Computed values

DFT (PBEsol) predicts that Pt2AuSn4 (R-3m) has a volume per atom of 22 Å³/atom.